Crystal  Symmetry  System  Theory  Energy above the competing phase assemblage in the local-density approximation [meV/atom]
Sc6Al2N  Fm-3m  compare: mixture  LDA against the same mixture relaxed again  33